Formula & System & Functional & Remark & Core-level Hf 4f7/2 binding energy (from the vacuum level of the adsorbate-free surface, calibrated to one measured line) [eV] \\
\hline
amorphous HfO$_2$ surface with F at an areal density of 6.7 atoms/nm² & surface Hf atom (bonded to 5 O and F, and to N of the adsorbate; 3.4 Å below the adsorbate-free surface's top heavy atom) beside intact adsorbed SiMe2(NMe2)2, coverage 0.84 per nm² & r²SCAN ΔSCF on r²SCAN+rVV10 geometries & its lab check passed, but had no case like this; one small patch, and a learned potential made the glass; the surface is metastable, as it has a lower form; its calibration, in a metal, may not carry over; less sure for a transition metal in a compound & 22.33 \\